Computed values

formula  space group  system  method  remark  result
MgTi3N  Pm-3m  -  PBEsol  -  density of states within about 0.2 eV of the Fermi level 0.622 states/eV per atom; shear modulus (Hill average) 89.12 GPa; Young's modulus (Hill average) 223.3 GPa; elastic constant C11 270.5 GPa; elastic constant C12 90.47 GPa; elastic constant C44 88.51 GPa
TaTiCo3Cu  R3m  -  LDA  -  density of states within about 0.2 eV of the Fermi level 1.263 states/eV per atom
Nb5As  Cmmm  -  r2SCAN  -  density of states within about 0.2 eV of the Fermi level 0.723 states/eV per atom
Mn2FePtPd2  P4mm  -  r2SCAN  not the ground state  density of states within about 0.2 eV of the Fermi level 0.433 states/eV per atom; spin polarisation near the Fermi level -47.54 %; largest spin moment on one atom 4.140 μB
Sc2TiPd  P4/mmm  -  r2SCAN  -  density of states within about 0.2 eV of the Fermi level 1.135 states/eV per atom; mean Fermi velocity 2.576 10⁵ m/s; shear modulus (Hill average) 43.49 GPa; Young's modulus (Hill average) 113.1 GPa; elastic constant C11 158.8 GPa; elastic constant C12 61.79 GPa
ScIn2Te4  R-3m  -  r²SCAN+D3(BJ)  -  density of states within about 0.2 eV of the Fermi level 0.487 states/eV per atom
Z-phase NbCrN  -  -0.5% uniaxial strain along [110]  r2SCAN  -  density of states within about 0.2 eV of the Fermi level 0.362 states/eV per atom; energy relative to the unstrained cell 0.614 meV/atom; uniaxial stress, positive in tension -3.282 GPa
HfTi2C2  P3m1  at 10 GPa  PBEsol  -  density of states within about 0.2 eV of the Fermi level 0.327 states/eV per atom
double perovskite strontium copper tungstate  -  +0.75% biaxial strain in the (100) plane  r2SCAN  -  density of states within about 0.2 eV of the Fermi level 0.291 states/eV per atom; energy relative to the unstrained cell 0.893 meV/atom; mean in-plane stress, positive in tension 1.777 GPa
Co2Cu5Al  R-3m  +1.5% uniaxial strain along [0001], other dimensions held  PBEsol  -  density of states within about 0.2 eV of the Fermi level 0.628 states/eV per atom; spin polarisation near the Fermi level -44.74 %; largest spin moment on one atom 1.597 μB; energy relative to the unstrained cell 2.342 meV/atom; uniaxial stress, positive in tension 4.281 GPa
MnNiSb2  P-3m1  -  SCAN  not the ground state  density of states within about 0.2 eV of the Fermi level 0.590 states/eV per atom; mean Fermi velocity 5.054 10⁵ m/s; spin polarisation near the Fermi level -33.72 %; largest spin moment on one atom 3.908 μB
VPtSe2Te2  P-3m1  -  HSE06  -  density of states within about 0.2 eV of the Fermi level 0.217 states/eV per atom; spin polarisation near the Fermi level 25.08 %; largest spin moment on one atom 1.934 μB
InMnAu2  Fm-3m  on the lattice of MgMnAu2  WC  -  density of states within about 0.2 eV of the Fermi level 0.380 states/eV per atom; mean Fermi velocity 8.367 10⁵ m/s; spin polarisation near the Fermi level -23.30 %; largest spin moment on one atom 3.614 μB
In2AlPN4  Pm  on the lattice of In2AlBN4  r2SCAN  -  density of states within about 0.2 eV of the Fermi level 0.168 states/eV per atom
CoPtNi3Al3  Amm2  +1% biaxial strain in the (010) plane  HSE06  -  density of states within about 0.2 eV of the Fermi level 0.385 states/eV per atom; energy relative to the unstrained cell 2.689 meV/atom; mean in-plane stress, positive in tension 3.336 GPa
La2Co4InGa3  P-4m2  +1% uniaxial strain along [001]  TASK  -  density of states within about 0.2 eV of the Fermi level 0.560 states/eV per atom
CoPt6Sn  P4/mmm  +2% biaxial strain in the (001) plane, other dimensions held  N12  -  density of states within about 0.2 eV of the Fermi level 1.159 states/eV per atom; spin polarisation near the Fermi level -33.76 %; largest spin moment on one atom 2.045 μB; energy relative to the unstrained cell 16.66 meV/atom; mean in-plane stress, positive in tension 8.518 GPa
Mn6SiGeC2  I-42m  +3% biaxial strain in the (001) plane  r²SCAN+rVV10  -  density of states within about 0.2 eV of the Fermi level 0.459 states/eV per atom; spin polarisation near the Fermi level -10.09 %; largest spin moment on one atom 3.159 μB; energy relative to the unstrained cell 25.19 meV/atom; mean in-plane stress, positive in tension 10.65 GPa
Pd6In2SnSb  P-6m2  on the lattice of Ni6In2SnSb  BLYP  -  density of states within about 0.2 eV of the Fermi level 0.358 states/eV per atom
Fe6InSb  P4/mmm  +3.6% biaxial strain in the (001) plane, other dimensions held  HSE06  -  density of states within about 0.2 eV of the Fermi level 0.388 states/eV per atom; spin polarisation near the Fermi level -53.64 %; largest spin moment on one atom 3.220 μB; energy relative to the unstrained cell 24.97 meV/atom; mean in-plane stress, positive in tension 6.822 GPa
Nb3Mn2Ag  P4/mmm  -  r2SCAN  -  density of states within about 0.2 eV of the Fermi level 0.631 states/eV per atom; shear modulus (Hill average) 74.56 GPa; Young's modulus (Hill average) 196.8 GPa; elastic constant C11 331.5 GPa; elastic constant C12 117.0 GPa; elastic constant C13 126.5 GPa
HfTaCSi  R3m  -  LDA  -  density of states within about 0.2 eV of the Fermi level 0.573 states/eV per atom; mean Fermi velocity 4.351 10⁵ m/s
CaLaAlSn  Amm2  on the lattice of CaLaGaSn  r²SCAN+SOC  -  density of states within about 0.2 eV of the Fermi level 0.487 states/eV per atom; mean Fermi velocity 3.269 10⁵ m/s
VPdGa  P6_3/mmc  -  rMS-RPBEl  not the ground state; doubtful  density of states within about 0.2 eV of the Fermi level 1.041 states/eV per atom